Computed values

Compound & Case & Theory & Remark & Mean initial-state ΔE_B(O 1s) relative to the same atoms with no defect [eV] \\
\hline
a-InGaZnO4 (cooling rate 270 K/ps) & 11 non-hydroxyl O atoms (those within 4 Å of the defect) at interstitial H (charge -1; as a hydroxyl; nearest metals Ga at 2.3 Å, Ga at 2.8 Å, In at 3.3 Å, In at 3.3 Å and In at 3.6 Å) & DFT-r2SCAN & not checked against measurements; a learned potential made the glass; metals trap two of the electrons, and in HSE06 such forms are almost never as stable as charge +1; without the cell's charged background, about 0.2 eV higher per unit of positive charge & -0.06 \\